DFT results

According to harmonic transition-state theory on optB88-vdW//rev-vdW-DF2, the reaction Al(C2H5)2(EtCp)* → Al(C2H5)2* + (EtCp)* on Al/Ni-terminated NiAl(110) (remark: the same calculation in rev-vdW-DF2 missed its lab check on barriers; a bond is so stretched that an adsorbate may be little more than its pieces; only an estimate, as no saddle converged) has a log10(k_f/s⁻¹) at 200 °C of 9.7, a log10(k_f/s⁻¹) at 300 °C of 10.3 and a log10(k_f/s⁻¹) at 400 °C of 10.7.

At the harmonic transition-state theory on rev-vdW-DF2 level, the reaction Mo(acac)* → Mo(CH3C(O)CHC(CH2)O)* + H* on Mo(321) (acac: acetylacetonate) (remark: this method missed its lab check on barriers) shows a log10(k_f/s⁻¹) at 200 °C of 8.5, a log10(k_f/s⁻¹) at 300 °C of 9.2, a log10(k_f/s⁻¹) at 400 °C of 9.7 and a 300 °C reverse rate constant per site at unit coverages, log10(k/s⁻¹) of 2.4.

According to harmonic transition-state theory on rev-vdW-DF2, the reaction Rh(cod)(Cp)* → Rh(cod)* + (Cp)* on Rh(111) precovered with 3.8 NH per nm² (1.57 nm² cell, cod: 1,5-cyclooctadiene) (remark: this method missed its lab check on clean surfaces' barriers; only an estimate, as no saddle converged; may be too fast, as any rise to the separated fragments isn't counted) has a log10(k_f/s⁻¹) at 200 °C of 4.6, a log10(k_f/s⁻¹) at 300 °C of 6.0 and a log10(k_f/s⁻¹) at 400 °C of 7.0.

At the harmonic transition-state theory on RPBE//rev-vdW-DF2 level, the step HI* + Cl* → HCl* + I* on the (0001) facet of Ru (remark: a lower minimum lies just before the saddle) shows a log10 of the forward reaction rate per site in s⁻¹ at unit coverages and 200 °C of 11.2, a log10 of the forward reaction rate per site in s⁻¹ at unit coverages and 300 °C of 11.4 and a log10 of the forward reaction rate per site in s⁻¹ at unit coverages and 400 °C of 11.6.

According to harmonic transition-state theory on rev-vdW-DF2, Al(CH3CH(CH2)CH3)I(ads) → Al(CH3CH(CH2)CH3)(ads) + I(ads) on γ-TiAl(110) (Al termination) (remark: this method missed its lab check on barriers) has a log10(k_f/s⁻¹) at 200 °C of 11.9, a log10(k_f/s⁻¹) at 300 °C of 12.0, a log10(k_f/s⁻¹) at 400 °C of 12.1 and a 300 °C reverse rate constant per site at unit coverages, log10(k/s⁻¹) of 12.0.